Simulation summary

LaSe₂H₂Cl (P2₁/m) by r²SCAN => effective hole mass parallel to b 0.49 m_0, valence-band hole effective mass at an angle of 16° to the reciprocal axis c* 1.1 m_0, hole effective mass mh* at 16° from [100] 2.7 m_0
C₂₄H₃₀N₄O₆P₂ (P-1) by r2SCAN+rVV10 => bulk modulus K 18 GPa
C₉H₁₁Cl₃N₂O₃ (P-1) by r2SCAN+rVV10 shifted to the HSE06 gap => n(0) 1.68, clamped-ion dielectric permittivity ε(∞) 2.83, refractive index at 589 nm 1.71, birefringence Δn at long wavelengths 0.201, optical anisotropy Δn (589 nm) 0.219, Abbe number Vd 36
V4InC3 (P63/mmc) by r²SCAN => PDOS(EF) of vanadium 3d orbitals per eV per atom of V 0.73, PDOS(EF) of indium 5s orbitals per eV per atom of In 0.001, PDOS(EF) of indium 5p orbitals per eV per atom of In 0.067, PDOS(EF) of carbon 2p orbitals per eV per atom of C 0.028